With r²SCAN, we obtain for triclinic Hf₃N₈Nb₂V₂Zr [P1] a density of 9.736 g/cm³, a mean distance to the nearest neighbour of 2.122 Å, a lattice constant a of 5.388 Å, a lattice constant b of 6.253 Å, a lattice constant c of 6.352 Å and a mean distance from Hf to its 6 nearest neighbours of 2.200 Å.
Calculations on a platinum-on-gold substitution (Pt_Au) (14-fold site) in rhombohedral Au₃CuMg₄ [R3̄m] (1 of 12 replaced) with HSE06 yield a density of states within about 0.4 eV of the Fermi level of 0.237 states/eV per atom.
Calculations on a neutral silicon-on-magnesium antisite defect (Si_Mg) (7-fold site) in trigonal La₂Mg₆Si₃ [P31m] (66-atom cell, chemical potentials of the pure elements) with r²SCAN yield a formation energy of 1.16 eV.
With CHGNet 0.3.0 (machine-learned potential), we obtain for SmTlSe2 [R-3m] a volume of 31.3 Å³/atom.
Calculations on a slab model of the (001) surface of Au₄In₃Pd₂ (~8 Å thick, indexed on the ordered crystal's axes, outermost In replaced by Sn) with BEEF-vdW yield a density of states within about 0.2 eV of the Fermi level of 0.357 states/eV per atom.
With r2SCAN+rVV10, we obtain for an yttrium-on-lanthanum substitution (Y_La) in tetragonal FeIn₈La₂ [P4/mmm] (1 of 8 replaced) (remark: not the ground state) a density of states within about 0.4 eV of the Fermi level of 0.477 states/eV per atom, a spin polarisation near the Fermi level of -13.17 %, a net spin moment of the cell of 9.462 μB and a largest spin moment on one atom of 2.610 μB.
Calculations on a (101̄1)-oriented trigonal Al₂BaO₈Ti₂ surface [P3̄] (slab thickness = 12.3 Å) with HSE06 yield a calculated smallest direct gap of 5.796 eV.
Calculations on a (110)-oriented tetragonal HfRh₅Y₄ surface [P4/mmm] (slab thickness = 7.0 Å) with r²SCAN yield a density of states within about 0.2 eV of the Fermi level of 0.646 states/eV per atom.